Simulation summary

| Crystal | Space group | Functional | Result |
|---|---|---|---|
| tetragonal Ti<sub>3</sub>ZrPb<sub>4</sub>O<sub>12</sub> | I4mm, no. 107 | r2SCAN meta-GGA | elastic constant (C11) 231 GPa; elastic constant (C12) 93.8 GPa; elastic constant (C13) 73.4 GPa; elastic constant (C33) 54.6 GPa; elastic constant (C44) 45.4 GPa; elastic constant (C66) 94.1 GPa |
| orthorhombic ZrAg<sub>2</sub>BaS<sub>4</sub> | I222, no. 23 | r2SCAN+rVV10 and r2SCAN | elastic constant (C44) 10.9 GPa; elastic constant (C55) 7.9 GPa; elastic constant (C66) 18.0 GPa |
| orthorhombic Co<sub>3</sub>ZnF<sub>8</sub> | C222, no. 21 | r2SCAN+U and HSE06 | elastic constant (C44) 16.0 GPa; elastic constant (C55) 27.1 GPa; elastic constant (C66) 24.2 GPa |
| hexagonal AlNiGd<sub>3</sub>S<sub>7</sub> | P6<sub>3</sub>, no. 173 | r2SCAN and HSE06 | elastic constant (C11) 113 GPa; elastic constant (C12) 34.7 GPa; elastic constant (C13) 48.5 GPa; elastic constant (C33) 107 GPa; elastic constant (C44) 39.6 GPa |
| half-Heusler NiDySb | - | r2SCAN meta-GGA | elastic constant (C11) 211 GPa; elastic constant (C12) 45.9 GPa; elastic constant (C44) 53.1 GPa |
| monoclinic Zn<sub>2</sub>MgTe<sub>3</sub> | Cc, no. 9 | r2SCAN+rVV10 and r2SCAN | elastic constant (C46) -6.9 GPa |
| monoclinic Be<sub>2</sub>MgSe<sub>3</sub> | Cc, no. 9 | r2SCAN meta-GGA | elastic constant (C46) -10.7 GPa |
| monoclinic MnBi<sub>12</sub>O<sub>20</sub> | C2, no. 5 | r2SCAN+U and PBEsol+U | elastic constant (C11) 88.1 GPa; elastic constant (C12) 19.6 GPa; elastic constant (C13) 50.6 GPa; elastic constant (C22) 108 GPa; elastic constant (C23) 34.0 GPa; elastic constant (C33) 104 GPa |
| YCr3(BO3)4 | R32 | r2SCAN+U and HSE06 | elastic constant (C11) 383 GPa; elastic constant (C12) 177 GPa; elastic constant (C13) 117 GPa; elastic constant (C33) 234 GPa; elastic constant (C44) 67.7 GPa; elastic constant (C14) 42.9 GPa |
| monoclinic RuBi<sub>2</sub>CaO<sub>6</sub> | C2, no. 5 | r2SCAN and HSE06 | elastic constant (C46) -27.5 GPa |
| tetragonal V<sub>2</sub>ScYO<sub>8</sub> | I-4m2, no. 119 | r2SCAN meta-GGA | elastic constant (C11) 259 GPa; elastic constant (C12) 64.1 GPa; elastic constant (C13) 97.6 GPa; elastic constant (C33) 322 GPa; elastic constant (C44) 44.9 GPa; elastic constant (C66) 24.6 GPa |
| tetragonal RuNiZr<sub>2</sub>Sb<sub>2</sub> | I-42d, no. 122 | r2SCAN meta-GGA | elastic constant (C11) 249 GPa; elastic constant (C12) 88.8 GPa; elastic constant (C13) 88.8 GPa; elastic constant (C33) 247 GPa; elastic constant (C44) 69.6 GPa; elastic constant (C66) 69.0 GPa |